barium zincate in P3₁21, No. 152; DD-r²SCANH with spin-orbit coupling; calculated energy band gap 4.99 eV